DFT results

1. CdCaAsH (P63mc, #186), +1% uniaxial strain along [11-20]: GAM energy relative to the unstrained cell 0.368 meV/atom, uniaxial stress, positive in tension 0.596 GPa
2. SnZrScC (P63mc, #186): SOGGA energy of formation -0.85 eV/atom
3. TiPd4 (I4/m): GGA-PBEsol volume 14.6 Å³/atom
4. AlGa5N4Sb2 (P3m1, #156): HISS calculated band gap 0.00 eV